Relaxed structures from a DFT study of a Ga vacancy near the interface of HfO2 on GaAs(110)

They can include metastable forms and reference structures, such as a clean host or a free molecule. Learned potentials proposed many of the starting structures, and made any amorphous part.

A periodic cell (As48Ga47H4Hf39O78, charge +1), relaxed in r2SCAN:
216
Lattice="11.3358 0 0 0 12.0234 0 -0.0142 0.5917 27.5038" pbc="T T T"
Ga 8.201 2.255 0.099
As 1.254 0.221 0.245
As 6.883 4.359 0.26
Ga 2.909 2.042 0.406
As 1.293 3.965 0.454
Ga 8.709 10.353 0.467
As 7.396 8.272 0.603
Ga 8.542 6.067 0.729
Ga 2.536 10.255 0.76
Ga 2.846 5.653 0.877
As 0.762 8.641 1.77
Ga 5.918 0.206 2.168
As 9.8 2.194 2.172
Ga 0.054 0.329 2.35
As 4.385 10.3 2.34
As 4.33 2.108 2.403
Ga 5.689 4.145 2.393
Ga 5.774 8.307 2.442
As 10.213 10.216 2.394
Ga 11.199 4.157 2.49
As 4.386 6.256 2.535
As 10.069 6.291 2.537
As 1.506 8.289 4.191
Ga 8.533 2.138 4.284
As 7.208 12.109 4.264
As 1.468 0.231 4.375
Ga 2.937 2.178 4.427
As 7.078 4.114 4.399
As 1.468 4.157 4.364
Ga 8.531 6.073 4.372
Ga 2.829 6.205 4.435
As 7.161 8.139 4.436
Ga 8.649 10.093 4.404
Ga 2.956 10.285 4.353
Ga 5.772 0.141 6.299
As 9.955 2.189 6.307
Ga -0.003 8.18 6.3
Ga 0.058 0.203 6.401
As 4.324 2.138 6.428
Ga 0.061 4.183 6.372
Ga 5.675 4.172 6.407
As 4.277 6.206 6.426
As 9.939 6.162 6.383
Ga 5.713 8.207 6.417
As 4.294 10.207 6.394
As 9.99 10.204 6.431
Ga 8.532 2.191 8.319
As 1.455 8.177 8.331
As 7.146 12.181 8.325
Ga 2.884 2.147 8.432
As 1.494 4.176 8.352
As 7.102 4.191 8.404
Ga 8.539 6.191 8.408
As 7.115 8.198 8.426
Ga 2.85 10.205 8.396
As 1.429 12.201 8.447
Ga 2.883 6.195 8.45
Ga 8.565 10.179 8.451
As 9.984 2.207 10.306
Ga 0.087 4.194 10.338
Ga 5.69 12.18 10.303
Ga 5.648 4.182 10.408
As 9.951 6.169 10.407
Ga 0.069 8.143 10.414
Ga 5.666 8.235 10.417
As 4.207 10.209 10.429
As 4.263 2.152 10.454
As 4.273 6.212 10.482
As 10.013 10.159 10.461
Ga 0.034 12.211 10.503
Ga 8.499 2.274 12.227
As 7.283 12.176 12.184
As 1.532 4.174 12.316
Ga 8.403 6.216 12.328
As 7.038 4.197 12.417
As 7.035 8.229 12.427
As 1.453 8.116 12.495
Ga 8.587 10.117 12.464
Ga 2.747 10.207 12.465
Ga 2.919 2.131 12.555
Ga 2.977 6.155 12.613
As 1.374 12.232 12.607
Ga 5.676 12.097 13.916
Ga 11.327 4.489 14.136
As 10.018 2.33 14.187
As 9.67 6.235 14.395
Ga 11.182 8.189 14.381
As 4.153 10.228 14.398
As 4.348 2.061 14.549
Ga 5.689 4.169 14.509
Ga 5.653 8.246 14.487
Ga 11.137 12.227 14.609
As 4.286 6.192 14.734
As 9.806 10.189 14.663
H 8.968 2.385 15.279
O 1.138 5.031 15.445
O 6.481 11.689 15.591
H 6.614 8.464 15.699
O 7.007 4.144 15.964
O 0.402 8.014 16.304
O 0.085 0.738 16.517
Hf 4.365 11.95 16.604
Hf 8.32 5.625 16.728
Hf 1.565 6.257 16.814
O 8.662 7.901 17.214
O 9.063 3.833 17.305
Hf 10.243 9.069 17.318
Hf 7.226 11.625 17.376
O 3.09 1.212 17.484
O 5.857 1.215 17.463
O 6.523 6.317 17.453
O 2.722 10.771 17.479
Hf 10.39 2.344 17.632
Hf 6.919 2.885 17.63
O 3.237 7.506 17.646
O 8.539 1.321 17.709
O 2.893 4.928 17.712
O 5.366 10.529 17.778
O 8.966 10.657 17.804
O 5.096 3.803 17.887
Hf 4.63 5.959 18.032
O 0.254 5.557 18.071
Hf 1.3 12.219 18.065
O 1.087 2.488 18.218
Hf 3.21 3.041 18.403
Hf 3.693 9.321 18.477
O 8.721 5.963 18.746
O 0.044 10.445 18.691
Hf 7.431 7.583 18.932
O 10.818 0.962 19.138
O 10.623 7.955 19.067
O 5.276 7.782 19.257
O 7.251 11.802 19.491
Hf 10.547 5.943 19.65
Hf 9.333 11.711 19.577
O 7.139 3.235 19.679
O 10.414 3.484 19.68
O 2.135 9.092 19.882
O 7.687 9.281 19.912
O 1.935 0.691 20.006
O 4.865 5.248 20.026
O 4.333 2.16 20.082
O 2.248 3.775 20.077
O 4.191 10.38 20.225
Hf 0.713 2.432 20.435
Hf 0.145 9.177 20.381
Hf 6.267 10.501 20.638
O 7.242 6.823 20.834
Hf 8.772 3.392 20.929
O 8.93 1.256 20.975
Hf 5.514 3.475 21.004
O 0.657 6.399 21.082
O 10.106 10.623 21.093
O 9.399 5.287 21.238
Hf 3.478 0.608 21.279
Hf 5.249 6.842 21.259
O 3.274 7.092 21.498
Hf 2.27 5.18 21.591
O 5.419 12.111 21.628
O 10.033 8.054 21.707
Hf 3.102 9.194 21.75
O 5.266 8.857 21.917
O 0.158 1.291 22.087
O 0.873 3.718 22.132
O 7.211 4.325 22.131
O 4.083 4.273 22.316
O 1.116 8.949 22.27
O 7.514 10.846 22.359
O 2.856 1.871 22.634
Hf 8.171 6.254 22.578
O 3.092 11.071 22.613
O 5.903 2.309 22.741
Hf 9.17 9.592 22.735
Hf 9.665 0.883 22.858
O 9.319 2.983 22.864
Hf 0.195 7.247 23.074
O 5.857 6.511 23.185
O 1.768 5.909 23.423
O 7.739 8.262 23.373
Hf 6.245 12.265 23.423
O 9.986 6.065 23.623
Hf 0.922 2.432 23.735
O 10.061 11.125 23.792
Hf 5.815 8.644 23.928
O 7.908 1.122 24.038
Hf 4.192 3.03 24.019
Hf 7.578 3.166 24.002
O 3.485 8.881 23.985
O 10.216 8.604 24.22
O 5.548 10.591 24.36
O 4.573 0.941 24.526
O 7.8 5.317 24.474
O 10.719 1.427 24.628
Hf 3.453 11.329 24.626
O 1.704 12.282 24.685
O 2.383 3.206 24.868
O 0.159 4.219 24.906
O 3.953 5.073 24.918
O 5.901 3.551 25.014
Hf 5.804 5.681 25.198
O 0.851 7.265 25.248
Hf 1.965 5.241 25.34
Hf 9.77 5.069 25.369
Hf 11.279 11.662 25.431
O 5.562 7.614 25.566
Hf 2.566 8.539 25.688
O 0.91 9.763 25.69
O 8.789 3.345 25.77
Hf 10.628 8.529 26.082
O 3.322 10.26 26.444
O 9.735 6.704 26.587
O 3.002 6.858 26.631
O 9.941 10.411 26.559
H 3.944 2.674 26.747
H 6.469 8.905 26.919
As 7.063 0.685 27.476

A periodic cell (As48Ga47H4Hf39O78, charge +2, net moment 1 μB), relaxed in r2SCAN:
216
Lattice="11.3358 0 0 0 12.0234 0 -0.0142 0.5917 27.5038" pbc="T T T"
As 7.109 0.085 0.044
Ga 8.203 2.264 0.083
As 1.25 0.106 0.311
As 6.891 4.361 0.283
Ga 2.862 2.007 0.426
As 1.366 4.005 0.461
Ga 8.752 10.32 0.522
Ga 8.519 6.132 0.629
As 7.357 8.294 0.644
Ga 2.59 10.098 0.62
Ga 2.56 6.058 0.836
As 1.123 8.08 1.025
Ga 5.852 0.173 2.18
As 9.8 2.173 2.189
Ga 0.025 0.204 2.399
As 4.311 2.122 2.423
Ga -0.002 4.06 2.444
Ga 5.658 4.168 2.385
As 4.319 10.247 2.35
As 10.018 6.134 2.51
As 4.32 6.223 2.485
Ga 5.709 8.244 2.474
As 10.088 10.173 2.546
As 1.369 8.253 4.215
As 7.116 0.179 4.309
Ga 8.522 2.173 4.286
Ga 2.854 10.221 4.341
As 1.453 0.237 4.412
Ga 2.931 2.177 4.435
As 1.481 4.18 4.395
As 7.096 4.198 4.382
Ga 2.829 6.247 4.423
Ga 8.575 10.199 4.44
Ga 8.53 6.202 4.454
As 7.124 8.222 4.465
Ga 5.711 0.164 6.328
As 9.934 2.208 6.318
Ga 0.027 8.211 6.342
Ga 0.036 0.204 6.42
As 4.305 2.192 6.446
Ga 0.042 4.193 6.37
Ga 5.691 4.205 6.404
As 4.258 6.232 6.436
As 9.953 6.206 6.43
Ga 5.687 8.222 6.441
As 4.246 10.216 6.386
As 9.955 10.226 6.457
Ga 8.516 2.2 8.327
As 7.119 12.2 8.334
Ga 2.871 2.181 8.449
As 1.47 4.208 8.355
As 7.092 4.217 8.417
Ga 8.525 6.212 8.432
As 1.435 8.214 8.39
As 7.104 8.228 8.441
Ga 2.843 10.222 8.409
As 1.42 0.209 8.462
Ga 2.869 6.215 8.461
Ga 8.557 10.2 8.479
As 9.976 2.224 10.309
Ga 0.08 4.205 10.347
Ga 5.686 12.195 10.325
Ga 5.638 4.195 10.421
As 9.941 6.19 10.422
Ga 5.662 8.248 10.431
As 4.202 10.233 10.44
As 4.255 2.173 10.46
As 4.265 6.236 10.483
Ga 0.057 8.156 10.468
As 10.002 10.191 10.482
Ga 0.043 12.227 10.529
Ga 8.512 2.286 12.247
As 7.287 12.198 12.187
As 1.535 4.188 12.307
As 7.04 4.21 12.412
Ga 8.404 6.222 12.351
As 7.041 8.247 12.429
As 1.448 8.131 12.521
Ga 8.591 10.13 12.503
Ga 2.743 10.213 12.477
Ga 2.922 2.14 12.571
Ga 2.981 6.159 12.622
As 1.373 12.247 12.631
Ga 5.691 12.071 13.935
Ga 0.012 4.517 14.141
As 10.032 2.36 14.189
As 9.673 6.245 14.401
Ga 11.179 8.192 14.414
As 4.162 10.222 14.393
As 4.379 2.068 14.528
Ga 5.712 4.163 14.525
Ga 5.663 8.247 14.495
Ga 11.123 12.246 14.639
As 4.32 6.191 14.696
As 9.807 10.203 14.664
H 8.987 2.431 15.282
O 1.194 5.116 15.39
O 6.49 11.679 15.595
H 6.623 8.471 15.701
O 7.019 4.137 15.951
O 0.396 8.035 16.307
O 0.074 0.734 16.515
Hf 4.369 11.934 16.632
Hf 8.326 5.635 16.75
Hf 1.553 6.27 16.846
O 8.661 7.891 17.215
O 9.053 3.832 17.315
O 6.519 6.308 17.437
Hf 10.24 9.064 17.354
Hf 7.24 11.629 17.392
O 3.076 1.21 17.451
O 5.847 1.205 17.465
O 2.73 10.763 17.487
Hf 6.918 2.879 17.626
O 3.234 7.495 17.626
O 8.521 1.326 17.681
Hf 10.38 2.347 17.667
O 2.882 4.926 17.706
O 5.367 10.52 17.779
O 8.982 10.665 17.805
O 5.084 3.795 17.857
O 0.202 5.53 18.027
Hf 4.634 5.945 18.038
Hf 1.291 12.204 18.067
O 1.077 2.473 18.214
Hf 3.199 3.031 18.397
Hf 3.698 9.303 18.491
O 0.056 10.426 18.698
O 8.708 5.96 18.758
Hf 7.414 7.58 18.945
O 10.805 0.94 19.14
O 10.628 7.938 19.068
O 5.269 7.769 19.248
O 7.254 11.796 19.493
Hf 9.331 11.686 19.616
O 7.148 3.223 19.665
O 10.415 3.468 19.683
Hf 10.544 5.924 19.652
O 2.148 9.071 19.88
O 7.699 9.287 19.885
O 1.934 0.684 19.991
O 4.905 5.237 19.997
O 4.332 2.149 20.051
O 2.24 3.766 20.064
O 4.2 10.37 20.23
Hf 0.157 9.152 20.397
Hf 0.718 2.414 20.454
Hf 6.277 10.485 20.655
O 7.242 6.832 20.842
Hf 8.769 3.388 20.938
O 8.934 1.247 20.985
Hf 5.52 3.455 20.981
O 0.661 6.392 21.056
O 10.125 10.599 21.109
O 9.401 5.282 21.234
Hf 3.488 0.589 21.258
Hf 5.25 6.803 21.281
O 3.28 7.071 21.479
Hf 2.254 5.169 21.584
O 5.426 12.11 21.62
O 10.039 8.04 21.717
Hf 3.116 9.169 21.759
O 5.281 8.831 21.904
O 0.164 1.278 22.101
O 0.885 3.696 22.137
O 7.21 4.333 22.122
O 4.099 4.278 22.264
O 1.132 8.927 22.262
O 7.526 10.841 22.355
O 2.885 1.866 22.604
Hf 8.179 6.259 22.586
O 3.068 11.061 22.593
O 5.924 2.312 22.725
Hf 9.19 9.573 22.77
Hf 9.667 0.89 22.878
O 9.315 2.986 22.867
Hf 0.196 7.255 23.099
O 5.865 6.501 23.198
O 1.767 5.899 23.411
O 7.739 8.258 23.367
Hf 6.255 12.263 23.417
O 9.994 6.045 23.622
Hf 0.946 2.409 23.763
O 10.043 11.135 23.815
Hf 5.805 8.647 23.934
Hf 4.213 3.034 23.98
Hf 7.578 3.174 24.002
O 3.513 8.841 23.982
O 7.905 1.129 24.06
O 10.24 8.594 24.232
O 5.543 10.597 24.339
O 4.587 0.945 24.508
O 7.807 5.311 24.482
O 10.714 1.442 24.634
Hf 3.426 11.359 24.59
O 1.717 12.397 24.687
O 3.99 5.047 24.814
O 2.421 3.2 24.871
O 0.182 4.213 24.917
O 5.91 3.529 25.031
Hf 5.809 5.68 25.194
O 0.873 7.267 25.229
Hf 2.021 5.245 25.315
Hf 9.804 5.07 25.372
Hf 11.295 11.665 25.418
O 0.946 9.837 25.452
O 5.653 7.614 25.583
Hf 2.559 8.529 25.709
O 8.801 3.354 25.793
Hf 10.72 8.558 26.132
O 3.393 10.296 26.371
O 3.085 6.77 26.485
O 9.734 6.742 26.575
O 9.992 10.43 26.609
H 3.926 2.564 26.801
H 6.465 8.875 26.935

A periodic cell (As48Ga47H4Hf39O78, charge +2, net moment 1 μB), relaxed in r2SCAN:
216
Lattice="11.3358 0 0 0 12.0234 0 -0.0142 0.5917 27.5038" pbc="T T T"
Ga 8.206 2.271 0.075
As 1.243 0.057 0.306
As 6.893 4.379 0.273
Ga 2.879 1.938 0.436
As 1.34 3.934 0.43
Ga 8.694 10.356 0.452
Ga 8.511 6.15 0.624
As 7.345 8.302 0.616
Ga 2.668 10.098 0.556
Ga 2.897 5.645 0.834
Ga 5.889 0.186 2.188
As 9.809 2.163 2.175
As 0.132 8.174 2.258
As 4.329 10.25 2.347
Ga 0.04 0.217 2.4
As 4.321 2.099 2.416
Ga 5.684 4.154 2.408
Ga 0.004 4.051 2.478
Ga 5.741 8.284 2.48
As 9.997 10.178 2.533
As 4.354 6.243 2.568
As 9.99 6.154 2.554
As 7.126 0.137 4.321
Ga 8.529 2.146 4.301
As 1.431 0.207 4.42
Ga 2.936 2.141 4.445
As 1.469 4.126 4.421
As 7.101 4.151 4.4
As 1.41 8.214 4.409
Ga 2.876 10.249 4.354
Ga 2.814 6.172 4.494
Ga 8.485 6.171 4.519
As 7.097 8.182 4.493
Ga 8.527 10.166 4.519
Ga 5.701 0.149 6.344
As 9.922 2.175 6.334
Ga 0.026 4.159 6.413
Ga 5.676 4.175 6.427
As 4.231 10.193 6.399
Ga 0.023 0.191 6.456
As 4.292 2.154 6.458
As 4.254 6.19 6.473
As 9.933 6.162 6.465
Ga 5.657 8.202 6.479
Ga 11.305 8.189 6.47
As 9.943 10.205 6.493
Ga 8.495 2.181 8.349
As 1.459 4.179 8.383
As 7.074 4.184 8.434
As 1.438 8.182 8.437
Ga 2.823 10.212 8.433
As 7.101 12.177 8.35
As 1.406 0.183 8.48
Ga 2.852 2.16 8.466
Ga 2.852 6.189 8.499
Ga 8.493 6.186 8.465
As 7.082 8.201 8.464
Ga 8.527 10.186 8.509
As 9.956 2.207 10.322
Ga 5.66 12.19 10.333
Ga 0.051 4.197 10.366
Ga 5.615 4.182 10.436
As 9.923 6.175 10.441
As 4.234 2.157 10.478
As 4.249 6.213 10.514
Ga 0.04 8.148 10.487
Ga 5.633 8.239 10.454
As 4.186 10.218 10.453
As 9.987 10.165 10.499
Ga 0.007 12.216 10.535
Ga 8.475 2.284 12.244
As 7.263 12.188 12.194
As 1.506 4.178 12.329
As 7.016 4.204 12.429
Ga 8.373 6.224 12.352
As 1.44 8.124 12.533
As 7.012 8.238 12.451
Ga 8.556 10.129 12.492
Ga 2.722 10.217 12.486
Ga 2.892 2.141 12.578
Ga 2.95 6.155 12.643
As 1.353 12.241 12.625
Ga 5.653 12.113 13.916
Ga 11.303 4.5 14.146
As 9.995 2.343 14.195
As 9.659 6.253 14.398
Ga 11.164 8.208 14.394
As 4.136 10.242 14.406
Ga 5.675 4.179 14.517
Ga 5.632 8.262 14.506
As 4.33 2.078 14.557
Ga 11.114 12.24 14.613
As 4.277 6.201 14.746
As 9.782 10.206 14.671
H 8.939 2.395 15.28
O 1.131 5.046 15.436
O 6.471 11.701 15.581
H 6.585 8.487 15.722
O 7.008 4.157 15.953
O 0.4 8.034 16.298
O 0.08 0.753 16.505
Hf 4.367 11.965 16.603
Hf 8.32 5.64 16.72
Hf 1.566 6.277 16.8
O 8.662 7.922 17.203
O 9.062 3.851 17.298
Hf 10.241 9.092 17.309
O 6.526 6.335 17.439
Hf 7.234 11.643 17.359
O 3.089 1.226 17.474
O 5.86 1.23 17.451
O 2.726 10.788 17.468
Hf 10.392 2.363 17.617
Hf 6.924 2.9 17.614
O 3.24 7.523 17.626
O 8.54 1.338 17.69
O 2.893 4.947 17.696
O 5.375 10.547 17.781
O 8.973 10.68 17.804
O 5.098 3.818 17.872
Hf 4.632 5.978 18.006
Hf 1.298 12.233 18.048
O 0.256 5.575 18.058
O 1.084 2.506 18.199
Hf 3.208 3.06 18.377
Hf 3.696 9.335 18.457
O 8.722 5.983 18.738
O 0.059 10.465 18.671
Hf 7.433 7.607 18.915
O 10.814 0.985 19.126
O 10.626 7.977 19.053
O 5.279 7.8 19.241
O 7.252 11.836 19.473
Hf 10.548 5.965 19.632
Hf 9.326 11.74 19.571
O 7.153 3.255 19.663
O 10.419 3.51 19.673
O 2.141 9.096 19.859
O 7.691 9.307 19.895
O 1.926 0.711 19.986
O 4.878 5.266 20.001
O 4.334 2.181 20.056
O 2.249 3.789 20.055
O 4.183 10.407 20.206
Hf 0.714 2.449 20.42
Hf 0.154 9.204 20.355
Hf 6.263 10.525 20.601
O 7.252 6.85 20.82
Hf 8.78 3.422 20.92
O 8.934 1.287 20.974
Hf 5.526 3.495 20.962
O 0.664 6.413 21.067
O 10.118 10.648 21.076
Hf 3.486 0.621 21.234
O 9.414 5.315 21.234
Hf 5.258 6.856 21.235
O 3.282 7.1 21.469
Hf 2.281 5.19 21.56
O 5.424 12.14 21.595
O 10.033 8.07 21.687
Hf 3.108 9.199 21.723
O 5.275 8.875 21.882
O 0.166 1.308 22.083
O 0.899 3.725 22.125
O 7.22 4.364 22.115
O 1.121 8.968 22.245
O 4.096 4.293 22.283
O 7.534 10.89 22.317
O 2.883 1.872 22.619
Hf 8.186 6.29 22.559
O 3.074 11.086 22.567
O 5.934 2.343 22.711
Hf 9.171 9.625 22.702
Hf 9.671 0.916 22.853
O 9.33 3.016 22.859
Hf 0.21 7.266 23.029
O 5.866 6.538 23.172
O 7.741 8.301 23.35
O 1.775 5.926 23.397
Hf 6.273 12.299 23.377
O 10.001 6.097 23.623
Hf 0.949 2.433 23.727
O 10.053 11.15 23.793
Hf 5.806 8.677 23.896
O 3.503 8.855 23.941
O 7.92 1.158 24.04
Hf 4.213 3.062 23.977
Hf 7.582 3.2 23.977
O 10.229 8.631 24.183
O 5.551 10.629 24.288
O 4.615 0.991 24.495
O 7.816 5.347 24.464
Hf 3.464 11.411 24.541
O 10.726 1.457 24.63
O 1.706 12.362 24.679
O 2.411 3.234 24.85
O 0.173 4.244 24.903
O 3.971 5.104 24.871
O 5.909 3.584 25.004
Hf 5.815 5.719 25.157
O 0.886 7.299 25.233
Hf 1.988 5.269 25.295
Hf 9.789 5.094 25.354
Hf 11.29 11.693 25.414
O 5.575 7.65 25.553
O 0.959 9.811 25.611
Hf 2.61 8.572 25.675
O 8.798 3.378 25.774
Hf 10.682 8.563 26.014
O 3.464 10.333 26.294
O 3.018 6.848 26.593
O 9.756 6.756 26.583
O 9.982 10.412 26.594
H 3.891 2.531 26.763
H 6.422 8.836 26.93
As 7.052 0.696 27.489

A periodic cell (As48Ga47H4Hf39O78, charge +3), relaxed in r2SCAN:
216
Lattice="11.3358 0 0 0 12.0234 0 -0.0142 0.5917 27.5038" pbc="T T T"
Ga 8.193 2.266 0.066
As 1.225 0.129 0.293
As 6.881 4.373 0.27
Ga 2.892 2.01 0.438
As 1.316 3.937 0.421
Ga 8.662 10.344 0.426
Ga 2.965 10.546 0.491
Ga 8.504 6.132 0.63
As 7.332 8.281 0.593
Ga 2.908 5.597 0.861
Ga 5.906 0.208 2.213
As 9.802 2.158 2.167
As 0.13 8.169 2.273
Ga 0.04 0.214 2.427
As 4.319 2.104 2.427
Ga 5.696 4.15 2.419
As 4.35 10.237 2.408
Ga 0.001 4.045 2.49
Ga 5.753 8.241 2.459
As 9.987 10.171 2.507
As 4.345 6.227 2.591
As 9.998 6.167 2.552
As 7.132 0.14 4.336
Ga 8.534 2.149 4.308
As 1.423 0.215 4.437
As 1.461 4.123 4.43
As 7.112 4.157 4.403
As 1.388 8.202 4.427
Ga 2.831 10.244 4.392
Ga 2.934 2.146 4.459
Ga 2.804 6.167 4.519
Ga 8.487 6.186 4.528
As 7.087 8.189 4.487
Ga 8.53 10.164 4.514
As 9.916 2.176 6.342
Ga 5.694 0.15 6.355
Ga 0.017 4.159 6.426
Ga 5.679 4.177 6.433
As 4.225 10.192 6.404
Ga 0.008 0.191 6.476
As 4.292 2.157 6.462
As 4.252 6.188 6.484
As 9.926 6.161 6.474
Ga 5.651 8.201 6.484
Ga 11.291 8.188 6.496
As 9.933 10.204 6.494
Ga 8.485 2.181 8.358
As 1.454 4.179 8.387
As 7.067 4.183 8.44
As 1.436 8.181 8.445
Ga 2.815 10.213 8.444
As 7.094 12.177 8.355
As 1.402 0.184 8.486
Ga 2.847 2.161 8.473
Ga 2.847 6.187 8.511
Ga 8.484 6.185 8.475
As 7.076 8.201 8.465
Ga 8.518 10.186 8.514
As 9.952 2.206 10.324
Ga 5.653 12.19 10.337
Ga 0.044 4.196 10.37
Ga 5.608 4.181 10.443
As 9.919 6.174 10.443
As 4.228 2.156 10.481
As 4.245 6.212 10.52
Ga 0.033 8.147 10.493
Ga 5.626 8.239 10.458
As 4.182 10.218 10.456
As 9.982 10.164 10.498
Ga 0 12.216 10.54
Ga 8.469 2.283 12.245
As 7.261 12.187 12.19
As 1.5 4.177 12.33
As 7.012 4.204 12.43
Ga 8.366 6.223 12.351
As 1.438 8.124 12.533
As 7.007 8.236 12.451
Ga 8.549 10.127 12.491
Ga 2.718 10.216 12.488
Ga 2.884 2.141 12.58
Ga 2.943 6.153 12.646
As 1.35 12.239 12.624
Ga 5.648 12.113 13.908
Ga 11.295 4.495 14.144
As 9.989 2.338 14.194
As 9.657 6.253 14.393
Ga 11.162 8.207 14.388
As 4.135 10.241 14.405
Ga 5.668 4.179 14.516
Ga 5.628 8.262 14.506
As 4.325 2.078 14.555
Ga 11.112 12.236 14.606
As 4.272 6.202 14.747
As 9.778 10.204 14.667
H 8.93 2.386 15.276
O 1.121 5.034 15.439
O 6.471 11.708 15.574
H 6.582 8.487 15.722
O 7.001 4.157 15.953
O 0.404 8.031 16.291
O 0.087 0.75 16.498
Hf 4.373 11.972 16.593
Hf 8.319 5.637 16.708
Hf 1.574 6.274 16.787
O 8.665 7.922 17.192
O 9.065 3.85 17.284
Hf 10.245 9.091 17.294
Hf 7.238 11.646 17.347
O 5.868 1.235 17.448
O 6.53 6.337 17.44
O 3.097 1.228 17.474
O 2.729 10.792 17.458
Hf 10.395 2.362 17.596
Hf 6.933 2.902 17.615
O 3.251 7.52 17.625
O 8.549 1.338 17.687
O 2.903 4.942 17.682
O 5.384 10.55 17.774
O 8.974 10.677 17.797
O 5.111 3.825 17.891
Hf 4.636 5.978 18.003
Hf 1.306 12.236 18.04
O 0.277 5.578 18.063
O 1.09 2.51 18.19
Hf 3.221 3.062 18.368
Hf 3.704 9.34 18.437
O 8.73 5.98 18.729
O 0.057 10.469 18.666
Hf 7.451 7.608 18.901
O 10.622 7.978 19.043
O 10.822 0.991 19.118
O 5.292 7.801 19.242
O 7.265 11.839 19.466
Hf 10.554 5.965 19.622
Hf 9.34 11.738 19.554
O 7.161 3.261 19.669
O 10.413 3.512 19.653
O 2.143 9.098 19.844
O 7.696 9.302 19.897
O 1.936 0.716 19.983
O 2.265 3.787 20.048
O 4.844 5.274 20.023
O 4.346 2.187 20.066
O 4.197 10.384 20.188
Hf 0.158 9.201 20.34
Hf 0.715 2.461 20.387
Hf 6.267 10.529 20.579
O 7.264 6.844 20.815
Hf 8.792 3.414 20.916
O 8.939 1.286 20.976
Hf 5.53 3.505 20.967
O 0.682 6.432 21.048
O 10.125 10.648 21.068
Hf 3.479 0.654 21.244
O 9.428 5.307 21.236
Hf 5.272 6.882 21.214
Hf 2.309 5.209 21.531
O 3.293 7.117 21.484
O 5.417 12.127 21.591
O 10.035 8.065 21.678
Hf 3.109 9.211 21.696
O 5.275 8.886 21.901
O 0.166 1.339 22.066
O 0.863 3.779 22.074
O 7.231 4.348 22.118
O 1.127 8.972 22.238
O 4.089 4.274 22.306
O 7.537 10.876 22.313
Hf 8.195 6.278 22.549
O 3.088 11.096 22.538
O 2.832 1.891 22.627
O 5.929 2.331 22.711
Hf 9.184 9.624 22.686
Hf 9.684 0.916 22.844
O 9.35 3.016 22.875
Hf 0.219 7.26 23.007
O 5.874 6.535 23.16
O 1.791 5.913 23.379
O 7.77 8.289 23.37
Hf 6.284 12.285 23.363
O 9.995 6.118 23.63
Hf 0.9 2.533 23.67
O 10.072 11.151 23.776
Hf 5.846 8.667 23.889
O 7.928 1.149 24.029
Hf 4.19 3.032 23.982
Hf 7.572 3.186 23.965
O 3.478 8.956 23.97
O 10.284 8.662 24.165
O 5.606 10.611 24.323
O 4.593 0.946 24.459
O 7.813 5.332 24.458
Hf 3.51 11.308 24.511
O 10.781 1.437 24.628
O 1.732 12.133 24.736
O 2.38 3.226 24.843
O 0.158 4.256 24.872
O 3.95 5.102 24.908
O 5.896 3.576 24.993
Hf 5.804 5.707 25.136
O 0.886 7.282 25.201
Hf 9.764 5.086 25.343
Hf 1.971 5.274 25.285
Hf 11.282 11.664 25.405
O 5.542 7.637 25.534
Hf 2.584 8.551 25.677
O 8.791 3.361 25.773
O 0.944 9.733 25.89
Hf 10.636 8.538 26.017
O 3.459 10.28 26.393
O 9.745 6.724 26.589
O 9.906 10.392 26.55
O 2.987 6.886 26.654
H 3.892 2.563 26.755
H 6.406 8.791 26.909
As 7.023 0.695 27.498
